Si(111):H with one H per top Si, etch step (*Si)3SiH + MeOH(g) → (*Si)3Si(OCH3) + H2(g) (MeOH replacing H), 1.15 nm^2 surface supercell | transition-state theory on RPBE//r2SCAN+rVV10 (remark: r2SCAN+rVV10 missed its lab check on barriers) | log10 of the rate of crossing the barrier in s⁻¹ (from the gas at 1 Torr, per free site, 25 °C): -28.5 | log10 of the rate of crossing the barrier in s⁻¹ (from the gas at 1 Torr, per free site, 250 °C): -15.7 | log10 of the rate of crossing the barrier in s⁻¹ (from the gas at 1 Torr, per free site, 600 °C): -8.6
amorphous SiO₂ surface with an OH density of 4.1 nm⁻², etch step (*O)2SiF2 + HF(g) → (*O)SiF3 + *OH (HF breaking the Si-O back bond, with a neighbouring group of the surface as the proton's relay), Si site with initial d(Si–F) = 1.58, 1.58 Å and d(Si–O) = 1.59, 1.61 Å, 1.45 nm² supercell | transition-state theory on ωB97M-V//r2SCAN+rVV10 with a CCSD(T) cluster correction (remark: r2SCAN+rVV10 missed its lab check on barriers; one patch of a glass that a learned potential made; one site of one small amorphous model; the surface is metastable, as it has a lower form) | log10 of the rate of crossing the barrier in s⁻¹ (from the gas at 1 Torr, per free site, 25 °C): -32.4 | log10 of the rate of crossing the barrier in s⁻¹ (from the gas at 1 Torr, per free site, 250 °C): -17.5 | log10 of the rate of crossing the barrier in s⁻¹ (from the gas at 1 Torr, per free site, 600 °C): -9.6 | log10 of the rate constant of crossing the barrier in s⁻¹ (from the adsorbed state, 25 °C): -30.6 | log10 of the rate constant of crossing the barrier in s⁻¹ (from the adsorbed state, 250 °C): -12.2 | log10 of the rate constant of crossing the barrier in s⁻¹ (from the adsorbed state, 600 °C): -2.4